Computed values

When Re at the [1-210](10-11) STGB in hcp Ru (tilt axis [1-210], boundary plane (10-11)) (substituting on the most compressed Ru site, one solute atom per 0.66 nm²) is calculated with r²SCAN (remark: this method missed its lab check), the energy of the segregated solute minus that of the solute on a substitutional site in bulk Ru is 0.04 eV.
We ran r²SCAN on interfacial Ge at coincident Ru(0001)/TaN(0001) (WC type, Ta-terminated) (substituting on the most compressed Ru site, one solute atom per 1.01 nm², matched at 16:13 surface cells, rotated by 13.9°, TaN strained by 2.2% and 2.2%) (remark: not checked against measurements; an idealized interface, with no sites tried inside the TaN) and found that its energy of the segregated solute minus that of the solute on a substitutional site in bulk Ru is -0.05 eV.
When Zr at the Ru(0001)/Si-terminated 3C-SiC(111) coincidence interface (one solute atom per 0.76 nm², matched at 4:3 surface cells, rotated by 30°, SiC strained by 1.4% and 1.4%) is calculated with GGA-PBEsol (remark: not checked against measurements; an idealized interface, with no sites tried inside the SiC), the E_seg at the most favorable segregation site, relative to a substitutional site in bulk Ru (negative if bound) is -1.62 eV.
We ran r2SCAN+rVV10 on Si at the coincidence interface of Ru(0001) with two sheets of graphene (substituting on the most open Ru site, one solute atom per 0.82 nm², matched at 13:16 surface cells, rotated by 13.9°, graphene strained by -1% and -1%) (remark: not checked against measurements; an idealized interface, with no sites tried inside the graphene) and found that its energy of the segregated solute minus that of the solute on a substitutional site in bulk Ru is -1.12 eV.
We ran r²SCAN on interfacial Hf at coincident Ru(0001)/low-quartz SiO2(0001) (O-terminated) (one solute atom per 0.82 nm², matched at 13:4 surface cells, rotated by 13.9°, SiO2 strained by -0.9% and -0.9%) (remark: not checked against measurements; an idealized interface, with no sites tried inside the SiO2) and found that its E_seg at the most favorable segregation site, relative to a substitutional site in bulk Ru (negative if bound) is -3.96 eV.